DFT results

* SiOCH model surface of methylated a-SiO2 (2.8 Si-CH3/nm², 1.4 OH/nm²), butanal adsorbed, 1.45 nm² supercell: HSE06-D3(BJ)//r²SCAN+rVV10 (remark: not checked against measurements; one patch of a glass that a learned potential made; the slab may have a lower form) adsorption energy for molecular (undissociated) adsorption, negative if favourable -0.90 eV
* a-Si3N4 with 4.3 NH2/nm² and 4.3 NH/nm², tetrakis(ethylmethylamido)hafnium adsorbed on a full inhibitor layer of butanal (bound by butanal → C4H8O*; 0.9 per nm²), 1.16 nm² supercell: rev-vdW-DF2//r²SCAN+rVV10 (remark: not checked against measurements; crowded by its periodic images; one patch of a glass that a learned potential made; the slab has a lower form) adsorption energy for molecular (undissociated) adsorption, negative if favourable -1.18 eV
* bare W(110), H2O adsorbed on a full inhibitor layer of acetic acid (bound by AcOH → C2H3O2* + ½ H2; 7.4 per nm²), 1.48 nm² cell: optB88-vdW//r²SCAN+rVV10 (remark: r2SCAN+rVV10 missed its lab check on layers' densities and losses) adsorption energy for molecular (undissociated) adsorption, negative if favourable -0.22 eV